At the GFN1-xTB (tight binding) level, GaAl4P5 (space group I-4m2) (-1% biaxial strain in the (001) plane) shows a strain energy E_s of 1.403 meV/atom and a mean in-plane stress (negative in compression) of -1.063 GPa.

At the PBEsol level, Cs2Zn3N2S (space group P6/mmm) shows a theoretical energy band gap of 0.7 eV.

At the r2SCAN+D3(BJ) level, ZrSSe (space group P-3m1, No. 164) shows a bulk modulus K of 36 GPa.

According to r2SCAN, Ga2AlInO6 (space group R3) has an average electron effective mass of 0.25 m_0.

At the PBEsol level, Ba₂FeTaO₆ (space group P4/mmm, No. 123) shows an atomic volume of 13 Å³/atom.

At the HSE06@PBE level, SnGeSi₂O₈ (space group P3, No. 143) (+1.6% equibiaxial strain in (0001)) shows a theoretical energy band gap of 5.3 eV.

At the PBE+U level, InFe₃O₆ (space group R3, No. 146) shows a largest on-site spin moment of 4.221 μ_B.

At the PBEsol level, YSc₂In₂N₅ (space group Cm, No. 8) (+2% equibiaxial strain in (001)) shows a hole eff. mass (directional harmonic avg.) of 0.730 m_0, a strain energy E_s of 10.14 meV/atom and a mean in-plane stress (negative in compression) of 6.414 GPa.

At the PBEsol level, Ag3Cu3Sn2 (space group Pm) shows a shortest center-to-vertex distance in the Ag coordination polyhedron of 2.693 Å and a longest Ag bond length in the first coordination shell of 3.127 Å.

According to PBE, Nb₅MoC₃B₃ (space group P3m1, No. 156) has an atomic volume of 12 Å³/atom.

According to PET-OMat-S (machine-learned potential), Ti2TaNbO8 (space group Pm) (+1.6% biaxial strain in the (100) plane) has a strain energy E_s of 4.781 meV/atom and a mean in-plane stress (negative in compression) of 4.104 GPa.

At the LDA level, GaTe (space group F-43m, No. 216) (remark: doubtful: it includes the strain energy of another functional's geometry) shows an E − E(P-6m2) of 347.0 meV/atom.

At the r2SCANh level, Ba₂ZrHfO₆ (space group P4/mmm, No. 123) (at p = 8 GPa) shows a theoretical energy band gap of 4.9 eV.

According to PET-MAD-S 1.6 (machine-learned potential), ZrTiSi4 (space group C2/m) (-0.5% biaxial strain in the (010) plane) has a strain energy E_s of 0.526 meV/atom and a mean in-plane stress (negative in compression) of -1.096 GPa.

When Na2S2 (P-62m) is measured, the formation enthalpy is -94.9 kcal/mol (298 K). According to revPBE, NaS (space group F-43m, No. 216) (remark: doubtful: it includes the strain energy of another functional's geometry) has a heat of formation of -0.1 eV atom⁻¹.

According to HSE06@PBE, KNa2SbI6 (space group P4/m) has a theoretical energy band gap of 0.8 eV.

At the RPBE level, a sheet of Cd3ZnBr8 shows an average electron effective mass of 0.35 m_0.

According to PBEsol, NbRuN₂ (space group P-6, No. 174) (at p = 6 GPa) has a change in cell volume of -1.858 %.

At the r2SCAN level, V4InO10 (space group C2/m) shows a largest on-site spin moment of 0.440 μ_B.

At the PBE+U level, Eu₂SmAl (space group Imma, No. 74) shows an a-axis lattice constant of 7.049 Å, a unit-cell edge length b of 10.26 Å and a c-axis lattice parameter of 7.358 Å.

In the lab, unstrained MoO3 (Pnma) shows a band gap of 2.9 eV (crystalline). At the LDA level, MoO₃ (space group Cmcm, No. 63) (ε_[001] = +1.2%, uniaxial) shows a theoretical energy band gap of 0.0 eV.

According to PW91, BaCaLuAsO₆ (space group F-43m, No. 216) has a theoretical energy band gap of 2.9 eV.

At the r2SCAN level, KLuS2 (space group R-3m) (at 0.5 GPa) shows a lowest ω_opt(Γ) (< 0 if imaginary) of 111.3 cm⁻¹.

According to PBEsol, LaRu₃SiSb (space group P-6m2, No. 187) (ε_[1-100] = +1.6%, uniaxial) has a density of electronic states g(E) within roughly 0.2 eV on either side of the Fermi level of 0.801 states/eV per atom, a strain energy E_s of 2.202 meV/atom and an axial stress under uniaxial loading (tensile positive) of 2.510 GPa.